First-principles data

We ran r2SCAN on Mg3Ru2CuSn3 in P-62m and found that its real part ε<sub>1</sub> of the complex permittivity for 633 nm light is 3.9 and its imaginary dielectric function ε<sub>2</sub>(633 nm) is 17. When Sr<sub>2</sub>MnFeO<sub>6</sub> in Fm-3m is calculated with r²SCAN+U, the real part ε<sub>1</sub> of the complex permittivity for 633 nm light is 3.8 and the imaginary dielectric function ε<sub>2</sub>(633 nm) is 1.2.